Calculated properties

zinc blende GaP, Ga vacancy complexed with H in an interstitial position, charge 0, spin 1, about C3v symmetry, nucleus: Ga with 4 P at 2.34 to 2.37 Å, 2.34 Å from the atom with the most spin, mean of 3 alike
functional: PBEsol on HSE06 geometries
spin density integrated over the atom's Voronoi cell: 0.007 electrons

Ge–O bond-breaking reaction in aqueous OH⁻ etching of SiGe oxide, modeled by the Ge(OH)3-OSiH3 cluster, 6 extra explicit H2O, [etchant] = 1 M, associative pathway
functional: PBE0-D3(BJ)/SMD//B3LYP-D4
remark: this method missed its lab check
reactant-complex free energy at 25 °C, referenced to the free reactants: -19.5 kJ mol⁻¹
Gibbs free energy of the first transition state (Ge-O bond formation) relative to the separated reactants at 25 °C: 12.2 kJ mol⁻¹
ΔG for forming the first intermediate, an adduct, from the separate reactants at 25 °C: 9.5 kJ mol⁻¹
ΔG(separated reactants → adduct Int2) at 25 °C: -21.9 kJ mol⁻¹
G(TS3, Ge-O breaking) − ΣG(isolated reactants) at 25 °C: 3.8 kJ mol⁻¹
G_rel of the product complex (25 °C, reference: infinitely separated reactants): -21.5 kJ mol⁻¹

gas-phase protolysis Pt(CH3)2(cod) + HBr → Pt(CH3)(cod)Br + CH4, cod: 1,5-cyclooctadiene
functional: ωB97M-V//ωB97X-D3(BJ)
Eckart tunneling correction factor for the highest transition state at 100 °C: 2.2
Eckart tunneling correction factor for the highest transition state at 200 °C: 1.6
Eckart tunneling correction factor for the highest transition state at 300 °C: 1.4
Eckart tunneling correction factor for the highest transition state at 400 °C: 1.3

SiO2(101) surface (α-cristobalite) bearing 4.9 OH/nm² as single silanols, reaction O-H* + CoCp(CO)2 → O-Co(CO)2* + CpH (first ligand exchange), slab model with a 1.63 nm² lateral cell
functional: transition-state theory on r2SCAN+rVV10
remark: this method missed its lab check on barriers; a spin crossing wasn't calculated; the products lie above the transition state
log10 of the rate coefficient in s⁻¹ for crossing the barrier out of the adsorbed state at 100 °C: -11.9
log10 of the rate coefficient in s⁻¹ for crossing the barrier out of the adsorbed state at 200 °C: -6.8
log10 of the rate coefficient in s⁻¹ for crossing the barrier out of the adsorbed state at 300 °C: -3.5
log10 of the rate coefficient in s⁻¹ for crossing the barrier out of the adsorbed state at 400 °C: -1.1

gaseous C2N2, name: cyanogen
functional: binary-encounter-Bethe (BEB) theory on G0W0 levels//ωB97X-D3(BJ)
remark: not checked against measurements
electron energy at the peak of the ionisation cross section: 88 eV

exit-channel complex of the gas-phase In(CH3)3 + TiCl4 → In(CH3)2Cl + Ti(CH3)Cl3 ligand exchange, singlet spin state
functional: ωB97X-D3(BJ)
distance between the Ti and C atoms that become bonded in the reaction: 2.04 angstrom
Mayer bond index of the Ti-C bond that the reaction creates: 1.21

a-InGaZnO4 at a low density of 5.53 g/cm³, O atom (bonded to 2 In, 1 Ga and 1 Zn; 3.95 Å from the defect) at an O vacancy with one H 2.5 Å away (charge -1; as H on metal; the missing O was bonded to 4 In; the metals nearest to the vacant site are In at 1.9 Å, In at 2.0 Å, In at 2.5 Å, In at 2.7 Å and Ga at 3.6 Å)
functional: r2SCAN
remark: not checked against measurements; a learned potential made the glass; metals trap two of the electrons, and in HSE06 such forms are almost never as stable as charge +1; includes a lasting rearrangement of the glass; without the cell's charged background, about 0.2 eV higher per unit of positive charge; with the core hole its sign may differ
initial-state O 1s core-level binding energy shift relative to the O average in the defect-free film: 0.01 eV
defect-induced initial-state shift in the O 1s binding energy of the same atom: -0.03 eV

hydroxylated wz-ZnO(0001) with 5.6 bridging OH per nm², reaction OH* + MeOH → OMe* + H2O (surface group's replacement), slab model with a 1.08 nm² lateral cell
functional: RPBE//r2SCAN+rVV10
remark: not checked against measurements; the polar slab has an unscreened field
E_ads before reaction (negative = bound): -0.25 eV
best-site reaction energy including product desorption, from separated reactants to separated products (best of the sites found): 0.05 eV